Al5Ni4Ta in P4/mmm, No. 123, (110) surface plane, d_slab = 4.0 Å / r2SCAN+rVV10 (remark: doubtful) / average DOS within approximately ±0.2 eV of the Fermi level: 0.541 states/eV per atom
nickel monosilicide (NiSi) in P4/mmm, No. 123, (101) surface plane, d_slab = 10.1 Å / LDA / average DOS within approximately ±0.2 eV of the Fermi level: 0.416 states/eV per atom
Pd5Fe, (010) slab, approximately 11 Å thick, with Cu on the outermost Pd sites / r2SCAN / average DOS within approximately ±0.2 eV of the Fermi level: 0.675 states/eV per atom / electron spin polarization in an energy window around EF: -50.98 % / largest atomic spin magnetic moment: 3.516 μ_B
Ti2Se3 in R-3c, No. 167 / LDA / average DOS within approximately ±0.2 eV of the Fermi level: 0.789 states/eV per atom
W3Ta4 in Cm, No. 8, (010) surface plane, d_slab = 4.8 Å / r2SCAN / average DOS within approximately ±0.2 eV of the Fermi level: 0.762 states/eV per atom
BiNiSe in P2_13, No. 198, (001) surface plane, d_slab = 9.2 Å / optB86b-vdW / average DOS within approximately ±0.2 eV of the Fermi level: 0.538 states/eV per atom
Hf2TlC in P63/mmc / vdW-DF2 / average DOS within approximately ±0.2 eV of the Fermi level: 0.275 states/eV per atom
SnInSb in P6_3mc, No. 186, (11-20) surface plane, d_slab = 8.5 Å / LDA / average DOS within approximately ±0.2 eV of the Fermi level: 0.331 states/eV per atom
Ga3InAg3 in P6_3/mmc, No. 194, (0001) surface plane, d_slab = 4.7 Å / SG4 (remark: doubtful) / average DOS within approximately ±0.2 eV of the Fermi level: 0.369 states/eV per atom
AuTa, (101) slab, approximately 8 Å thick, {221} in cubic notation / WC / average DOS within approximately ±0.2 eV of the Fermi level: 0.641 states/eV per atom
Ag2TiHf in P4mm, No. 99 / HSE06 / average DOS within approximately ±0.2 eV of the Fermi level: 0.451 states/eV per atom / mean Fermi speed: 4.948 10⁵ m/s
W2Ti2C3 in C2/m, No. 12, (001) surface plane, d_slab = 10.3 Å / PBEsol / average DOS within approximately ±0.2 eV of the Fermi level: 0.520 states/eV per atom
AgBa2O4 in I4/mmm, No. 139 / HSE12s / average DOS within approximately ±0.2 eV of the Fermi level: 0.062 states/eV per atom
Pd5AuAl6 in P2/m, (001) surface, 19.5 Å film / PBEsol / average DOS within approximately ±0.2 eV of the Fermi level: 0.322 states/eV per atom
BaYPt2P2 in P-3m1, (11-20) surface, 4.1 Å film / v2-sregTM (remark: doubtful) / average DOS within approximately ±0.2 eV of the Fermi level: 0.423 states/eV per atom
TiIn in Pmma, (110) surface, 10.2 Å film / mTASK / average DOS within approximately ±0.2 eV of the Fermi level: 0.725 states/eV per atom